Calculated properties

Tl2(IO3)3 [P-1], interstitial H
functional: r2SCAN with HSE06 band edges
unpaired electron count at charge +1: 0.00
unpaired electron count at charge 0: 1
unpaired electron count at charge -1: 0.00